DFT results

Task: estimate the HSE06 hybrid DFT result for the Hf_In defect in InAlP2 (P-4m2).
Answer: d_min(Hf–P), q = +1 2.51 Å, Δr(Hf) from the lattice site, q = +1 0.02 Å, d_min(Hf–P), q = 0 2.52 Å and Δr(Hf) from the lattice site, q = 0 0.02 Å